* triclinic ordered Zn2Ga2.5Al0.5 [P-1, triclinic]: r2SCAN meta-GGA formation energy from the elements 0.09 eV per atom
* CaSe2 [Pa-3]: r2SCAN+rVV10 E(VB) − E(VB−1) 0.00 eV
* trigonal TiRhMnO6 [P-31c, trigonal]: r2SCAN+U mean Bader atomic volume of manganese 6.9 Å^3, mean Bader atomic volume of rhodium 10.6 Å^3, mean Bader atomic volume of titanium 6.6 Å^3, mean Bader atomic volume of oxygen 10.7 Å^3
* orthorhombic Co2MgSc2 [Immm, orthorhombic]: r2SCAN meta-GGA d ln M/d ln V 3.06, bulk modulus (K) 82.4 GPa
* rhombohedral K2MnSe2O6 [R-3m, rhombohedral]: r2SCAN+U me* 2.90 m_e
* rhombohedral GdK3Br3Cl3 [R3, rhombohedral]: r2SCAN+rVV10 formation energy from the elements -2.25 eV per atom
* monoclinic HgAg2GeTe3Se [Cm, monoclinic]: GW (G0W0@HSE06) calculated E_gap 0.64 eV
* Sr2Ag3AuAl4 [P-4m2]: r2SCAN meta-GGA Sr 4d partial density of states at the Fermi level per eV per Sr atom 0.56, Ag 4d partial density of states at the Fermi level per eV per Ag atom 0.063, Au 5d partial density of states at the Fermi level per eV per Au atom 0.097, Al 3p partial density of states at the Fermi level per eV per Al atom 0.59